First-principles data

1. BiGeI6Rb in P312: HSE average volume per atom 49 Å³/atom